Computed values

Within optB88-vdW, HfTiZn (P4/nmm) is found to have a ΔEf of 0.0 eV/atom.

Within BLYP, BiS3Sc (R3c) is found to have a ΔEf of -1.3 eV/atom.

Ag2PbS4Zn (I-4) was studied in DFT-LDA (remark: doubtful: it includes the strain energy of another functional's geometry), where its ΔEf equals -0.3 eV/atom.

Sn3Si2 (R-3m) was studied in TM (remark: doubtful: it includes the strain energy of another functional's geometry), where its ΔEf equals 0.1 eV/atom.

Co3Ga4Ti (P4/mmm) was studied in MACE-MPA-0 (machine-learned potential), where its ΔEf equals -0.3 eV/atom.

Within r2SCAN meta-GGA, GeO6SiSr2 (P21) is found to have a ΔEf of -2.9 eV/atom.

Within vdW-DF3-opt2, CaMg3Te4 (Pm-3m) is found to have a ΔEf of -1.0 eV/atom.

Within r2SCAN meta-GGA, Ag2RuW (Amm2) is found to have a ΔEf of 0.6 eV/atom.

Within vdW-DF3-opt2, Au2In (I4/mmm) (remark: doubtful: it includes the strain energy of another functional's geometry) is found to have a ΔEf of -0.1 eV/atom.

Within DFT (PBEsol), AlKSSe (C2) is found to have a ΔEf of -1.2 eV/atom.

Within r2SCAN meta-GGA, Cd3Se4TeZn2 (Imm2) is found to have a ΔEf of -0.7 eV/atom.

Within SevenNet-0 (machine-learned potential), Al5PAsSb3 (R3m) is found to have a ΔEf of -0.3 eV/atom.

Al2PSb (Pmc21) was studied in DFT (PBEsol), where its ΔEf equals -0.3 eV/atom.

HfSe4Sn (P2/m) was studied in DFT (PBEsol) (remark: doubtful: it includes the strain energy of another functional's geometry), where its ΔEf equals -0.8 eV/atom.

Within r2SCAN meta-GGA, AlCo2Ga2 (P-3m1) is found to have a ΔEf of -0.2 eV/atom.

AsO8SbScY (I-4m2) was studied in r2SCAN meta-GGA, where its ΔEf equals -2.5 eV/atom.